Computed values

r²SCAN run on AlInO2 (Cm, no. 8) (remark: doubtful: it relaxed to a cell whose proportions differ from the given one's by over 8%) finished: formation energy = -2.23 eV per atom
EV93 run on Ni8Fe3Mn (Fmmm, no. 69), [001], [010] shear strain component = +3% finished: density of states within about 0.4 eV of the Fermi level = 0.863 states/eV per atom, spin polarisation near the Fermi level = -45.12 %, largest spin moment on one atom = 3.132 μB
r²SCAN run on In2Pt5Sc (I4/mmm, no. 139), +0.75% isotropic strain within the (001) plane finished: lattice constant a = 4.169 Å, lattice constant c = 15.49 Å, density = 15.41 g/cm³, mean distance to the nearest neighbour = 2.813 Å, shortest distance from In to its first shell of neighbours = 2.802 Å, longest distance from In to its first shell of neighbours = 2.951 Å
r²SCAN run on NbW2Mo3Co7 (R3m) finished: lattice constant a = 4.764 Å, lattice constant c = 25.77 Å, density = 11.41 g/cm³, mean distance to the nearest neighbour = 2.485 Å
PET-OMat-S (machine-learned potential) run on ZnCu2GeS4 (Ama2, no. 40), +1.5% isotropic strain within the (100) plane finished: volume = 19.7 Å³ per atom
vdW-DF-cx run on RhMgSi2 (P21/m, no. 11) finished: calculated band gap = 0.00 eV
GGA-PBEsol run on GaZnTiZr (I-4m2, no. 119), -1.2% isotropic strain within the (001) plane finished: calculated band gap = 0.00 eV
r²SCAN run on CuMo3V4 (P4/mmm, no. 123) finished: reflectance at 589 nm = 59.46 %, refractive index at 589 nm = 3.579, extinction coefficient at 589 nm = 3.788, refractive index at 193 nm = 0.869, extinction coefficient at 193 nm = 2.745
r²SCAN run on Sr6SiGeO2 (P4/mmm) finished: shear modulus (Hill average) = 41.90 GPa, Young's modulus (Hill average) = 99.11 GPa, elastic constant C11 = 112.0 GPa, elastic constant C12 = 22.20 GPa, elastic constant C13 = 22.14 GPa, elastic constant C33 = 111.8 GPa
GW (G₀W₀@HSE06) run on Ga2SrAs2 (P63/mmc, no. 194) finished: calculated smallest direct gap = 0.637 eV
DSH run on MoMg3N4 (Pmn21, no. 31) finished: calculated smallest direct gap = 5.158 eV
HSE06 run on HfFeAs (P-62m), on the lattice of NbFeAs (remark: doubtful: it relaxed to a cell whose proportions differ from the given one's by over 8%) finished: density of states within about 0.2 eV of the Fermi level = 0.472 states/eV per atom
HSE06 run on GaRu2ErC (Cmcm, no. 63) (remark: doubtful: the cells may be in different spin or electronic states, so their differences needn't come from the stated change) finished: density of states within about 0.2 eV of the Fermi level = 0.432 states/eV per atom
LDA run on Pt5MnSb (P4/mmm, no. 123) finished: lowest optical phonon at the zone centre (negative if imaginary) = 77.05 cm⁻¹
SCAN+rVV10 run on InPt3Mg4 (P4/mmm, no. 123) finished: calculated band gap = 0.00 eV
r²SCAN run on Sn3Zn6In2Sr4Ge5 (Fmm2, no. 42), -1.5% isotropic strain within the (001) plane finished: energy relative to the unstrained cell = 4.109 meV/atom, mean in-plane stress, positive in tension = -1.957 GPa
MACE-MPA-0 (machine-learned potential) run on WVO4 (I41md), +3% uniaxial strain along [100] finished: energy relative to the unstrained cell = 7.868 meV/atom, uniaxial stress, positive in tension = 6.855 GPa
HSE06 run on ZnHg3Se2Te2 (Pmm2, no. 25) finished: calculated band gap = 0.19 eV
vdW-DF3-opt2 run on Sn2Zn2SrLa (P-3m1, no. 164) (remark: doubtful: it includes the strain energy of another functional's geometry) finished: formation energy = -0.64 eV per atom
GGA-PBEsol run on Ni2GdP2 (I4/mmm, no. 139), -0.8% strain applied along the [100] axis finished: net magnetic moment = 1.38 μB per atom
PBEsol+SOC run on FeMnGe2 (P4/mmm, no. 123), at the lattice parameters of MnFeSi2 finished: net magnetic moment = 0.11 μB per atom
MACE-MPA-0 (machine-learned potential) run on Sn5Pb2Si3 (Imm2), -0.5% biaxial strain in the (001) plane (remark: doubtful: it relaxed to a cell whose proportions differ from the given one's by over 8%) finished: volume = 31.6 Å³ per atom
r²SCAN run on InCd2CuS4 (Cm, no. 8) (remark: doubtful: the gap is so narrow that the bands may be inverted) finished: hole mass (harmonic mean over directions) = 0.281 m_e
HISS+SOC run on TiZr4ScGe4 (P4/m, no. 83) finished: density of states within about 0.2 eV of the Fermi level = 0.538 states/eV per atom
WC run on In3Cr4Hf (P4/mmm, no. 123) finished: net magnetic moment = 1.25 μB per atom
HSE06 run on Cu4Zr6ScY (I4mm, no. 107) finished: calculated band gap = 0.00 eV
r²SCAN run on W7Nb (P4/mmm, no. 123), [110] axis strained by +3.6%, remaining dimensions unchanged finished: calculated band gap = 0.00 eV
RPA@r2SCAN run on Ta (Fd-3m, no. 227) finished: energy relative to the Cccm structure = 7.620 meV/atom
PET-OMAD-S (machine-learned potential) run on ZnAl5Ag9 (R3, no. 146) (remark: without LO-TO splitting) finished: highest zone-center phonon frequency = 283 cm⁻¹
LDA run on In5PSb4 (Cmmm), at 1 GPa finished: density of states within about 0.2 eV of the Fermi level = 0.491 states/eV per atom
r²SCAN run on S (P3221, no. 154) finished: calculated smallest direct gap = 2.725 eV
HSE06+D3 run on SnHf4S9Se (P3m1, no. 156), under 4 GPa pressure finished: change in volume = -10.53 %